Crystal	Case	Method	Remark	ΔE of reaction with adsorbates at infinite separation [eV]
the reaction acac* → CH3CCHC(CH3)O* + O* on Al-terminated Ni2Al3(10-11)	acac: acetylacetonate	RPBE//rev-vdW-DF2	not checked against measurements	-1.31
*CHC(C)OH → *CHC(C)O + *H over Ir(100)	-	r2SCAN+rVV10//rev-vdW-DF2	not checked against measurements	-0.13
decomposition step of surface-bound cyclic C(CC)CHCHCHCH to cyclic C(CC)CCHCHCH plus adsorbed H on Al/Ru-terminated RuAl(110)	-	optB88-vdW//rev-vdW-DF2	not checked against measurements	0.06
O2* dissociation to 2 O* on Rh(211) pre-covered with 5.6 Cl atoms/nm²	periodic surface cell of 1.07 square nanometres	optB88-vdW//rev-vdW-DF2	not checked against measurements; an adsorbed state may be short-lived	-1.77
the reaction CN* → C* + N* on Al-terminated NiAl(100)	-	optB88-vdW//rev-vdW-DF2	not checked against measurements	-1.15